First-principles data

crystal	space group	system	theory	remark	result
cubic AgCl6LuRb2	Fm-3m	-	HSE06	-	V/N 30.1 Å³/atom
monoclinic Cs3Li2P2Rb	Pm	[100] axis strained uniaxially by -3%	r2SCAN	without LO-TO splitting	highest Γ-point phonon frequency 513 cm^-1
tetragonal AsIn4N2P	I-42m	-	HSE06	-	computed VBM–CBM gap 0.00 eV
trigonal Hf5S3Se5Te2	P3m1	-	HSE06+D3(BJ)	-	computed VBM–CBM gap 0.00 eV
SnPbSi2O8	P2/m	-	PBEsol	-	ΔE_f -1.88 eV/atom
cuprite cuprous oxide	-	uniaxial [111] strain of +2.25%, laterally clamped	r2SCAN	-	avg. NN distance r_NN 1.852 Å; shortest Cu–X distance (X in the first shell) 1.852 Å; longest Cu–X distance (X = first-shell neighbor) 1.855 Å
orthorhombic Al2CuMo3	Amm2	-	PBEsol	-	bulk modulus B 190 GPa
L10 NiPd	P4/mmm	-	optB88-vdW	-	wavenumber of the lowest-lying optical phonon at the Brillouin zone centre (negative if imaginary) 180.1 cm^-1